Simulation summary

Task: estimate the r²SCAN result for the (101) surface of Mn5Co6Si (Immm).
Answer: workfunction 4.3 eV

Q: What does r²SCAN give for the (101) surface plane of Mo$_{4}$CrGe$_{3}$ (molybdenum chromium germanide) (No. 140)?
A: The workfunction is 4.4 eV.

Task: estimate the r²SCAN result for the (100) surface plane of RbPtGa$_{6}$ intermetallic (No. 123).
Answer: workfunction 3.8 eV

Task: estimate the r²SCAN result for the (010) surface plane of NiSn intermetallic (No. 12) (treated as non-magnetic).
Answer: workfunction 4.6 eV

Task: estimate the r²SCAN result for the (118) surface plane of V$_{3}$Re$_{2}$Os$_{2}$Al intermetallic (No. 139).
Answer: workfunction 5.0 eV

Task: estimate the PBEsol result for the (100) Cu$_{2}$SeS surface (No. 122).
Answer: workfunction 5.7 eV

Task: estimate the PBEsol result for the (001) surface plane of Lu$_{2}$Co$_{2}$Ga intermetallic (No. 71) (treated as non-magnetic).
Answer: workfunction 2.8 eV

Q: What does r²SCAN give for the (331) surface plane of Os$_{2}$VAl intermetallic (No. 225)?
A: The workfunction is 4.7 eV.

Q: What does r²SCAN give for the (010) surface plane of LuNi intermetallic (No. 63) (treated as non-magnetic)?
A: The workfunction is 3.0 eV.

Task: estimate the r²SCAN result for the (10-16) surface of Mn3Co2As5 (P63/mmc).
Answer: workfunction 4.5 eV

Task: estimate the r²SCAN result for the (11$\bar{2}$2) surface plane of Y$_{5}$Sn$_{3}$ intermetallic (No. 193).
Answer: workfunction 3.5 eV

Task: estimate the r²SCAN result for the (101) surface of Ba2PdGa (P21/m).
Answer: workfunction 2.4 eV